Simulation summary

MnCoCsCl$_6$ [C2, #5] by r2SCAN+U+rVV10 -> net magnetic moment 0.00 μB per atom
LiKCsCl$_3$ [Cmcm, #63] by r2SCAN+rVV10 -> electrons per atom (filled shells, Cs 5p) 6.0, band centre from the valence band top (filled shells, Cs 5p) -5.92 eV, electrons per atom (filled shells, K 3p) 6.0, band centre from the valence band top (filled shells, K 3p) -10.74 eV, electrons per atom (filled shells, Cl 3p) 5.8, band centre from the valence band top (filled shells, Cl 3p) -0.66 eV
Pb$_2$LiNaBr$_6$ [R3, #146] by r2SCAN+rVV10 -> electron mass (in the ab plane) 1.4 m_e, electron mass (along c) 1.6 m_e
TaMnLi$_3$O$_6$ [C2, #5] by r2SCAN+U -> hole mass (along b) 2.5 m_e, hole mass (at 18° from the normal to the ab plane) 2.7 m_e, hole mass (at 18° from a) 6.8 m_e
Eu3Ga5 [Cmcm] by DFT-r2SCAN -> bulk modulus 51 GPa
Na2InVF8 [Cmmm] by r2SCAN+U -> effective density of valence states at 300 K 1.3e+21 per cm³, distance to the next valence band of its spin 0.56 eV
CoRa$_2$B$_6$O$_{12}$ [R-3, #148] by r2SCAN+U -> volume 11.9 Å³ per atom
Sr3La3ScTe8 [R-3m] by r2SCAN+rVV10 -> unscreened plasma energy of free electrons 2.50 eV, least unscreened plasma energy over polarisations 2.39 eV, lowest plasmon 1.02 eV, width of clear window above plasmon 0.37 eV, sunlight absorbed by an opaque piece 75 %, daylight through a 10 nm film 81 %
Ba3Ni4Ga4 [I-43m] by DFT-r2SCAN -> wavelength (dip in reflectance) 690 nm, reflectance (dip in reflectance) 51 %
Rb5KF6 [C2/m] by r2SCAN shifted to the HSE06 gap -> onset of direct absorption at 1 per μm 7.82 eV, calculated onset above band gap 0.10 eV, onset of direct absorption at 10 per μm 8.75 eV, direct absorption at 589 nm 0.00 per μm, efficiency of an ideal solar cell 0.5 μm thick by direct absorption 0.0 %
C$_5$H$_5$AgClN$_5$O$_4$ [P-1, #2] by r2SCAN+rVV10 -> electron density of states mass 9.3 m_e, effective density of conduction states at 300 K 7.2e+20 per cm³, distance to the next conduction band 0.00 eV, hole mass 11 m_e, hole density of states mass 8.9 m_e, effective density of valence states at 300 K 6.7e+20 per cm³
NpLaSrO$_6$ [P-31c, #163] by r2SCAN shifted to the HSE06 gap -> onset of direct absorption at 1 per μm 3.42 eV, calculated onset above band gap 0.42 eV, onset of direct absorption at 10 per μm 4.17 eV, direct absorption at 589 nm 0.00 per μm, efficiency of an ideal solar cell 0.5 μm thick by direct absorption 1.9 %
InNi$_2$As [Pbcm, #57] by DFT-r2SCAN -> reflectance (450 nm) 49 %, reflectance (550 nm) 54 %, reflectance (633 nm) 59 %, reflectance (650 nm) 59 %
Cu$_2$Ag$_2$Cl$_7$ [P-1, #2] by r2SCAN+U+rVV10 -> electrons per atom (filled shells, Ag 4d) 9.7, band centre from the valence band top (filled shells, Ag 4d) -2.67 eV, electrons per atom (filled shells, Cu 3d) 9.4, band centre from the valence band top (filled shells, Cu 3d) -3.68 eV, electrons per atom (filled shells, Cl 3p) 5.5, band centre from the valence band top (filled shells, Cl 3p) -2.73 eV
MnCoNiF$_6$ [P4$_2$nm, #102] by r2SCAN+U shifted to the HSE06 gap -> refractive index at 589 nm (across c) 1.54, refractive index at 589 nm (along c) 1.55
RuNbTa$_4$ [Cmmm, #65] by DFT-r2SCAN -> mean interband ε2 from 800 to 2500 nm 43
CsMgAsO$_4$·6H$_2$O [F-43m, #216] by DFT-HSE06 -> calculated least direct gap 6.20 eV, calculated band gap with spin-orbit coupling 6.16 eV
Nb$_{13}$LiO$_{33}$ [C2/m, #12] by DFT-HSE06 -> calculated least direct gap 3.63 eV, calculated band gap with spin-orbit coupling 3.17 eV
V$_2$BaAs$_2$ [I4/mmm, #139] by DFT-r2SCAN -> elastic constant (C11) 99.8 GPa, elastic constant (C12) 33.7 GPa, elastic constant (C13) 45.5 GPa, elastic constant (C33) 107 GPa, elastic constant (C44) 39.5 GPa, elastic constant (C66) 42.4 GPa
Na2TlBO3 [Pmmn] by DFT-r2SCAN -> calculated least direct gap 3.04 eV, calculated band gap with spin-orbit coupling 2.83 eV
LaNpN3 [Imma] by r2SCAN shifted to the HSE06 gap -> refractive index at long wavelengths 3.17, electronic permittivity 10.0, refractive index at 589 nm 3.71, birefringence at long wavelengths 0.080, birefringence at 589 nm 0.098, onset of direct absorption at 1 per μm 2.29 eV
Zn$_8$Ni$_4$Ca [I4/mmm, #139] by DFT-r2SCAN -> mean Bader basin volume (Ca) 12.6 Å³, mean Bader basin volume (Ni) 13.6 Å³, mean Bader basin volume (Zn) 14.1 Å³
NpPd$_2$Cs$_2$Te$_4$ [C2/m, #12] by r2SCAN+rVV10 -> mean Bader charge (Cs) 0.74 e, mean Bader charge (Pd) -0.19 e, mean Bader charge (Np) 1.63 e, mean Bader charge (Te) -0.68 e
Cd$_3$K$_5$F$_{12}$ [P-62m, #189] by DFT-r2SCAN -> mean Bader basin volume (K) 18.5 Å³, mean Bader basin volume (Cd) 14.4 Å³, mean Bader basin volume (F) 16.0 Å³
Bi$_4$Au$_3$Nd$_3$ [I-43d, #220] by r2SCAN+rVV10 -> electrons per atom (filled shells, Bi 6p) 3.6, band centre from the valence band top (filled shells, Bi 6p) -2.44 eV
AuMgSc$_2$ [P4/mmm, #123] by DFT-r2SCAN (remark: metallic, and in good metals electrons carry most of the heat) -> bulk over shear modulus 1.55, longitudinal sound speed 4.89 km/s, transverse sound speed 2.88 km/s, mean sound speed 3.19 km/s, Debye temperature 348 K, minimum lattice thermal conductivity 0.80 W/(m K)
C12H12DyNaO12 [C2221] by r2SCAN+rVV10 -> mean Bader charge (Na) 0.91 e, mean Bader charge (Dy) 2.30 e, mean Bader charge (H) 0.36 e, mean Bader charge (C) 0.64 e, mean Bader charge (O) -1.27 e
Nb4RhPt3 [C2/m] by DFT-r2SCAN -> states at Fermi level with spin-orbit coupling 0.57 per eV per atom, cohesive energy with spin-orbit coupling 6.42 eV/atom
CuGdSrTeS$_2$ [Cmcm, #63] by r2SCAN+rVV10 -> distance to the next valence band of its spin 0.15 eV
CuNaKP$_2$O$_7$ [P2$_1$/c, #14] by DFT-r2SCAN -> electron density of states mass 27 m_e, effective density of conduction states at 300 K 3.5e+21 per cm³, distance to the next conduction band of its spin 0.00 eV, hole density of states mass 26 m_e, effective density of valence states at 300 K 3.4e+21 per cm³, distance to the next valence band of its spin 0.00 eV
GaZn$_2$Mg$_3$ [Cmmm, #65] by DFT-r2SCAN -> states at the Fermi level per eV per atom of its element (Zn 3d) 0.005, states at the Fermi level per eV per atom of its element (Ga 4s) 0.082, states at the Fermi level per eV per atom of its element (Ga 4p) 0.52
Pu$_2$RbF$_7$ [Cmmm, #65] by DFT-r2SCAN -> net magnetic moment 1.00 μB per atom